Simulation summary

crystal & symmetry & method & result & experiment \\
\hline
Sr3PbAl2Sb2O12 & Pn-3m & r2SCAN & ρ 6.75 g cm⁻³; E_compound − E_competing phases 27 meV per atom; E_coh per atom 5.28 eV/atom & - \\
SnP & P-3m1 & r2SCAN+rVV10 & ρ 4.88 g cm⁻³; E_coh per atom 3.48 eV/atom; Fermi-level density of states 0.088 per eV per atom & SnP (GeP type, tetragonal, I4mm): density 5.68 g/cm³ (high-pressure phase quenched to ambient, powder X-ray diffraction) \\
Be3Ge2SiAs6 & Pna21 & r2SCAN+rVV10 & ρ 4.66 g cm⁻³; E_compound − E_competing phases 14 meV per atom; E_coh per atom 3.83 eV/atom & - \\
Ta2Ru3Cd4 & I4/mmm & r2SCAN & ρ 11.47 g cm⁻³; E_coh per atom 4.55 eV/atom; Fermi-level density of states 0.404 per eV per atom & - \\